DFT results

At the r²SCAN level, KGeON [Pca21] shows a bulk modulus K of 82 GPa. According to r²SCAN, Y2Mn17C3 [#146] has a mean Bader charge on yttrium atoms of 1.76 e, a mean Bader charge on manganese atoms of 0.09 e and a mean Bader charge on carbon atoms of -1.66 e. At the r²SCAN+rVV10 level, La5InTe4 [#87] shows a per-atom electron population of the occupied In(5p) states of 2.3, a normalized first moment of the occupied In 5p projected density of states about EF of -0.90 eV, a per-atom electron population of the occupied Te(5s) states of 1.6, a normalized first moment of the occupied Te 5s projected density of states about EF of -12.09 eV, a per-atom electron population of the occupied Te(5p) states of 4.4 and a normalized first moment of the occupied Te 5p projected density of states about EF of -3.82 eV. At the r²SCAN level, Ti6FeSb2 [P-62m] shows a shear modulus μ of 56.8 GPa, a Young's modulus E of 148 GPa, a Poisson ratio of 0.30, a mass per unit volume of 6.22 g cm⁻³, an inverse volume compressibility of 123 GPa and a universal anisotropy factor AU of 0.61. At the r²SCAN level, ZrNb2B6 [#191] shows a per-atom electron population of the occupied Zr(4d) states of 3.0, a normalized first moment of the occupied Zr 4d projected density of states about EF of -4.52 eV, a per-atom electron population of the occupied Nb(4d) states of 4.1, a normalized first moment of the occupied Nb 4d projected density of states about EF of -4.29 eV, a per-atom electron population of the occupied B(2p) states of 2.5 and a normalized first moment of the occupied B 2p projected density of states about EF of -5.82 eV. According to r²SCAN, Y4Rh3In [#123] has an imaginary part of the dielectric constant due to interband transitions at 3 eV of 9.7 and an imaginary part of the dielectric constant due to interband transitions at 5 eV of 11. At the r²SCAN level, CaAg2Au4 [I4/mmm] shows a dNN(Ag–Ag) of 2.69 Å, a dNN(Au–Au) of 2.82 Å and a shortest Ca–Au bond length of 3.06 Å. At the GW (G0W0 from r²SCAN) level, Ba3SrTi4O12 [#107] shows a calculated Eg of 3.56 eV. According to r²SCAN, YCoNiP2 [#119] has a shortest Co–P bond length of 2.26 Å, a shortest Ni–P bond length of 2.26 Å and a shortest Y–P bond length of 2.95 Å. According to r²SCAN, Sr2AgIrO6 [#2] has a hole eff. mass (3° from c) of 1.5 m0, a hole effective mass along a direction 5° from [1−10] of 4.5 m0 and a hole effective mass along a direction 3° from [110] of 26 m0. According to r²SCAN+rVV10, Cs3Pm2AcTe6 [#12] has an a-axis hole mass mh,a of 0.50 m0, a hole mass along the b-axis of 0.50 m0 and a hole effective mass mh* normal to the (001) plane of 2.6 m0. At the r²SCAN level, TaV [#194] shows an imaginary part of the dielectric constant due to interband transitions at 0.5 eV of 60, an imaginary part of the dielectric constant due to interband transitions at 0.75 eV of 48, an imaginary part of the dielectric constant due to interband transitions at 1 eV of 51, an imaginary part of the dielectric constant due to interband transitions at 1.25 eV of 49, an imaginary part of the dielectric constant due to interband transitions at 1.5 eV of 44 and an imaginary part of the dielectric constant due to interband transitions at 2 eV of 37. According to r²SCAN, Ta3Pd7Au2 [#139] has an imaginary part of the dielectric constant due to interband transitions at 3 eV of 26 and an imaginary part of the dielectric constant due to interband transitions at 5 eV of 9.9. At the r²SCAN+rVV10 level, BaAcPSe [#160] shows a calculated Eg of 1.23 eV. At the r²SCAN level, Na2SnO3 (sodium stannate) [#15] shows a bulk modulus divided by modulus of rigidity of 1.52, a longitudinal sound velocity of 6.00 km s⁻¹, a vt of 3.55 km s⁻¹, an average speed of sound of 3.93 km s⁻¹, a Debye characteristic temperature of 512 K and a minimum lattice thermal conductivity κ_min of 1.4 W/(m·K). According to r²SCAN, TaCrMn [#74] has a cell volume per atom of 13.7 Å3/atom.